Calculated properties

At the LDA on r2SCAN+rVV10 geometries level, a substrate-free cubic CeO2 film (Fm-3m fluorite phase, (111) orientation, 6 cation layers) (1x2 cell, bare film, Zr-doped at 1 Ce sites, cell area 102 Å², dopants at the surface cation sites) (remark: not checked against measurements) shows a solution energy (taking up monoclinic ZrO2 and giving off fluorite CeO2) of 0.801 eV per Zr and a vacuum-level offset of the doped film minus that of the undoped film (dopant-side face relative to the opposite face) of 0.02 eV.